compound  symmetry  method  result
Tl3Pu2HfS6  C2/m  r2SCAN+rVV10  Pu spin moment magnitude (with SOC) 4.70 Bohr magnetons; total spin magnetic moment with spin-orbit coupling 10.62 μB per formula unit
AuBa₄Te₃  Pmmm, #47  r2SCAN+rVV10  slope of ln(magnetic moment) vs. ln(volume) 0.55; bulk modulus 30.9 GPa
SrRhPdGe2  I-4m2  r²SCAN  DOS at EF 0.61 per eV per atom
CdSbI  P21/m  r2SCAN+rVV10  modulus of rigidity 9.3 GPa; Young's modulus (Y) 22.7 GPa; Poisson's coefficient ν 0.22; theoretical density 5.28 g/cm³; bulk modulus 10.8 GPa; A^U 2.7
Ag2TeO5  Cc  HSE  computed bandgap 1.29 eV
Sn₆SbTe₃S₂  C2/m, #12  r2SCAN+rVV10  centroid of the occupied Sb 5p PDOS (EF = 0) -3.04 eV; Te 5s PDOS per atom integrated over occupied states 1.8; centroid of the occupied Te 5s PDOS (EF = 0) -11.52 eV; Te 5p PDOS per atom integrated over occupied states 4.3; centroid of the occupied Te 5p PDOS (EF = 0) -3.06 eV; S 3p PDOS per atom integrated over occupied states 4.6
Ni₄ZnMgO₈  C2/m, #12  r2SCAN+U  modulus of rigidity 83.8 GPa; Young's modulus (Y) 213 GPa; Poisson's coefficient ν 0.27; theoretical density 5.32 g/cm³; bulk modulus 153 GPa; A^U 0.27
Nb₄Ag₂O₁₁  Cc, #9  r²SCAN  shortest Nb–O bond length 1.85 Å; shortest Ag–O bond length 2.47 Å